CsCl-type NiAl(110) / NaCl-type TaN(111) (3 atomic planes, Ta-terminated) / CsCl-type NiAl(110) junction, listed from the bottom up, matched at 8:11:8 surface cells, strained by up to 2.4%, each crystal's close-packed rows turned from the last one's by 8° then 8° / r2SCAN + Landauer transport (remark: this method missed its lab check on sharp joins of pure metals; an idealized interface) / specific resistance 1.64 fΩ m² / mean electron reflection probability 62.7 % / Landauer conductance per area 0.3834 ×10¹⁵ S/m²
reaction RhCl(PF3)2(g) + 2 O3(g) → Rh(s) + 2 POF3(g) + 1/2 Cl2(g) + 2 O2(g) / rev-vdW-DF2 (remark: this method missed its lab check, putting depositions too far uphill) / electronic reaction energy -7.42 eV / reaction free energy with each gas at 1 bar (200 °C) -8.21 eV / reaction free energy with each gas at 1 bar (300 °C) -8.38 eV / reaction free energy with each gas at 1 bar (400 °C) -8.54 eV
gas-phase dissociative electron attachment e⁻ + HfCpF2 → HfCpF⁻ + F / PBE0-D3(BJ)//ωB97X-D3(BJ) (remark: not checked against measurements) / thermochemical threshold energy at 0 K 6.12 eV
a-InGaZnO4 obtained at a quenching rate of 270 K ps⁻¹, Ga atom (neighbours O at 1.84, 1.86, 2.09 and 2.16 Å; H at 1.66 Å; nearest metal In at 3.03 Å; 1.66 Å from the defect) at an O vacancy holding one H (charge +1; as H on metal; the missing O was bonded to 2 In and 1 Ga; nearest metals Ga at 1.9 Å, In at 2.3 Å, In at 2.6 Å, Zn at 2.8 Å and In at 3.1 Å) / DFT (r2SCAN) (remark: such values missed their lab check; a learned potential made the glass) / quadrupole coupling C_Q of ⁷¹Ga 21.2 MHz / field-gradient asymmetry η 0.45
non-crystalline In–Ga–Zn oxide with [In]:[Ga]:[Zn] = 1:3:6, O atom (neighbours Ga at 1.86 Å (which has 4 O), Zn at 1.95 Å (4 O), Zn at 2.00 Å (3 O), Zn at 2.24 Å (4 O); 2.69 Å from the defect) at an O vacancy (charge 0; the missing O was bonded to 4 Zn; nearest metals Zn at 1.6 Å, Zn at 1.7 Å, Zn at 1.8 Å, Zn at 1.9 Å and Zn at 2.7 Å), 1 eV broadening, energy scale calibrated to ZnO's measured peak / r2SCAN with half a core hole (remark: not checked against measurements; a learned potential made the glass) / peak cross-section of the O K-edge absorption (1st of 3 peaks) 1.32 Mb / peak cross-section of the O K-edge absorption (2nd of 3 peaks) 1.07 Mb / peak cross-section of the O K-edge absorption (3rd of 3 peaks) 0.60 Mb
conversion of cyclo[CH(SiI2)CHCHCHCH]* to cyclo[CH(SiI)CHCHCHCH]* + I* over Si-terminated t-MoSi2(112) (t = tetragonal) / rev-vdW-DF2 (remark: the surface itself rearranges) / Si-I distance in the transition state (breaking bond) 3.67 Å / magnitude of the transition state's imaginary frequency (rigid slab) 25 cm-1 / net Bader charge on the adsorbate in the transition state -2.53 e / zero-point correction to the forward barrier -0.01 eV
reaction TaCp(CO)4(g) + 2 SiH3CH3(g) → TaSi2(s) + 7/3 CH3CCH(g) + 4 CO(g) + 23/6 H2(g) / ωB97M-V with measured sublimation enthalpies and rev-vdW-DF2's formation energy of the solid (remark: this method missed its lab check) / reaction enthalpy at 298 K 4.79 eV
aqueous cleavage of the Ge-H bond of GeH(GeH3)2-H (a cluster model of germanium) by acid hydrolysis with H3O⁺, 3 further explicit waters, etchant at 1 mol/L, direct path with no adduct / LC-ωPBE-D3(BJ)/SMD//B3LYP-D4 (remark: this method missed its lab check; ωB97M-V's barriers for Ge and SiGe are far above those from measured etch rates) / Gibbs energy barrier at 25 °C (largest rise from the reactants or any minimum reached first) 145.7 kJ/mol / log10 of the Eyring rate per bond in s⁻¹ (25 °C, 1 mol/L of etchant) -12.7